Formula & Space group & Case & experiment & Theory & Remark & Result \\
\hline
KTaN$_{2}$ & I-42d, No. 122 & - & - & PBEsol & without LO-TO splitting & ω$_{max}$(Γ) 1027 1/cm \\
ZrTi2Ni3Si3 & P3m1 & +1.5% biaxial strain in the (0001) plane & - & GW (G0W0@r2SCAN) & - & computed minimum direct energy gap 1.487 eV \\
BaRhO$_{6}$I & P312, No. 149 & +4.5% shear deformation between [11-20] and [0001] & - & PBEsol & without LO-TO splitting & ω$_{max}$(Γ) 653 1/cm \\
Be$_{2}$Al$_{2}$Si$_{2}$P$_{5}$N & P1, No. 1 & -3.6% strain along [100], no Poisson relaxation & - & HSE06 & - & computed minimum direct energy gap 1.591 eV \\
Cd$_{3}$Be$_{3}$S$_{2}$Se$_{4}$ & P3m1, No. 156 & - & - & HSE06 & - & heat of formation -0.74 eV per atom \\
MgZnO$_{2}$ & P6$_{3}$mc, No. 186 & at 3 GPa & Mg0.5Zn0.5O (alloy): band gap 4.5 eV (film) & TPSSh & - & computed E$_{g}$ 2.73 eV \\
TiMo$_{3}$ & Fm-3m, No. 225 & - & - & MS0 & - & average volume per atom 15.5 Å3/atom \\
RbNaMgO$_{2}$ & C2/c, No. 15 & -1.5% (001) biaxial strain & - & PBEsol & - & strain energy 2.171 meV atom⁻¹; mean in-plane stress (negative in compression) -1.486 GPa \\
ZnS (zinc sulfide) & R3m, No. 160 & in the unit cell of ZnSe & unstrained ZnS (β, zincblende, F-43m): band gap 3.84 eV & PBEsol & - & computed minimum direct energy gap 1.479 eV \\
AuInTe$_{2}$ & P1, No. 1 & - & - & r2SCAN+rVV10 & - & computed E$_{g}$ 0.68 eV \\
Rb$_{2}$In$_{2}$PbSn & P4mm, No. 99 & - & - & PBEsol & - & average volume per atom 35.6 Å3/atom \\
InB3AsPSb2 & P1 & - & - & PBEsol & - & polycrystalline P-wave velocity 5.694 km s⁻¹; isotropic aggregate V$_{S}$ 3.391 km s⁻¹; elastic Debye temperature θ$_{D}$ 425.9 K \\